Computed values

diamond cubic Si (Fd-3m), Zn–Cu defect pair (Zn_Si–Cu_i), spin-polarized, total moment 1 μB at charge state 0 and 0 μB at charge state -1 by DD-r2SCAN (remark: such values missed their lab check) => FWHM at 0 K of the luminescence from electron capture by a centre of charge 0 0.11 eV
In-Ga-O in the amorphous phase (In:Ga at. ratio 1:2), O atom (bonded to 2 In and 2 Ga; 3.16 Å from the defect) at an O vacancy holding two H (charge +2; as one H on metal and a hydroxyl; the missing O was bonded to 3 Ga; nearest metals Ga at 1.8 Å, Ga at 2.3 Å, Ga at 2.7 Å, Ga at 3.0 Å and Ga at 3.0 Å) by LAK on r2SCAN geometries (remark: such values missed their lab check; a learned potential made the glass; the sign means little, as η is near 1) => C_Q (e²qQ/h) of ¹⁷O 2.19 MHz